Computed values

- hexagonal close-packed titanium: DFT-r2SCAN ρλ figure of merit along the worst transport axis 12.9 ×10⁻¹⁶ Ω m²
- rhombohedral K3Ce3SnSe8 (R-3m): r2SCAN+rVV10 volume 32.0 Å³/atom
- orthorhombic NiAuSn (Pnma): DFT-r2SCAN color coordinate L* 78, redness (a*) 4, CIELAB yellow-blue coordinate b* -1, CIE 1976 a,b chroma 4
- rhombohedral Mn3VCl8 (R-3m): DFT-HSE06 calculated minimum direct energy gap 3.92 eV